3R-MoS2 in R3m, carbon in an interstitial position / r2SCAN+rVV10 / distance from the C atom to its nearest neighbour, S (charge 0): 1.63 Å